{"compound": "ilmenite-type zinc tin trioxide", "space_group": "R-3, no. 148", "system": "(11-20) surface plane, d_slab = 8.0 Å", "method": "DFT (PBEsol)", "ionization energy [eV]": 7.04}
{"compound": "Au8Ag3Al2", "space_group": "Cmmm, no. 65", "system": "(010) surface plane, d_slab = 14.9 Å", "method": "DFT (r2SCAN)", "remark": "doubtful", "work function [eV]": 4.34}